Calculated properties

[DFT (r2SCAN)] orthorhombic Zn₄GaSn in Pmmm: density = 7.241 g/cm³, mean distance to the nearest neighbour = 2.731 Å, lattice constant a = 2.921 Å, lattice constant b = 3.940 Å, lattice constant c = 8.965 Å, mean distance from the Sn site to its 12 nearest neighbours = 3.045 Å
[HSE06+D3] rhombohedral LaHF₂ in R3m: density = 5.677 g/cm³, mean distance to the nearest neighbour = 2.367 Å, lattice constant a = 3.923 Å, lattice constant c = 11.71 Å, mean distance from the F site to its 6 nearest neighbours = 2.548 Å
[DFT (r2SCAN)] rhombohedral SbInF₆ in R3̄ (remark: doubtful): density = 4.426 g/cm³, lattice constant a = 5.488 Å, lattice constant c = 15.13 Å
[DFT (r2SCAN)] tetragonal MgAg₂GeS₄ in P4̄2m: density = 4.090 g/cm³, mean distance to the nearest neighbour = 2.344 Å, lattice constant a = 5.504 Å, lattice constant c = 5.909 Å, mean distance from the Ge site to its 4 nearest neighbours = 2.239 Å